Calculated properties

Formula  Case  Functional  Remark  Result
4H-SiC(0001) with H on all other sites  reaction SiH3* → SiH2* + H* (decomposition of an adsorbed fragment; the group's H moves to a surface Si atom that is two bonds from its site) at two neighbouring top atoms (Si-SiH3 and bare Si), 0.98 nm² cell  r2SCAN+rVV10  -  d(H–Si) at the TS (bond formed) 1.76 Å; TS bond length of the Si–H bond that is cleaved 1.83 Å; lower bound on the magnitude of the imaginary frequency at the transition state 1001 cm^-1
clean Si(001)-(2×1) apart from the reaction site  reaction PHC(CH3)3* → PH* + H* + CH2C(CH3)2(g) (β-hydride elimination; the group's β H atom goes to a surface Si atom that is three or more bonds from its site) at the two atoms of one dimer (Si-PHC(CH3)3 and Si-H), 2.36 nm² cell  r2SCAN+rVV10  the surface rearranged as it relaxed  d(H–Si) at the TS (bond formed) 2.03 Å; TS bond length of the C–H bond that is cleaved 1.21 Å; R(P-C) in the transition-state geometry, shorter of the two bonds broken 2.78 Å; R(P-C) in the transition-state geometry, longer of the two bonds broken 3.39 Å; lower bound on the magnitude of the imaginary frequency at the transition state 144 cm^-1
otherwise clean Si(001)-2×1, with one P atom just under the site  reaction GeH3* → GeH2* + H* (decomposition of an adsorbed fragment; the group's H moves to a surface Si atom that is three or more bonds from its site, and its Ge atom bonds to a surface Si atom that is two bonds from its site) at the two atoms of one dimer (Si-GeH3 and Si-H), 2.36 nm² cell  r2SCAN+rVV10  a bare dimer is flat rather than buckled in some state; its electronic state is in doubt  d(H–Si) at the TS (bond formed) 1.69 Å; d(Ge–Si) at the TS (bond formed) 4.22 Å; TS bond length of the Ge–H bond that is cleaved 1.93 Å; lower bound on the magnitude of the imaginary frequency at the transition state 769 cm^-1
clean Si(001)-(2×1) apart from the reaction site  reaction SiH2* → SiH* + H* (decomposition of an adsorbed fragment; the group's H moves to a surface Si atom that is two bonds from its site) bridging the two atoms of one dimer (Si and Ge), 2.36 nm² cell  r2SCAN+rVV10  -  d(H–Si) at the TS (bond formed) 1.68 Å; TS bond length of the Si–H bond that is cleaved 2.00 Å; lower bound on the magnitude of the imaginary frequency at the transition state 838 cm^-1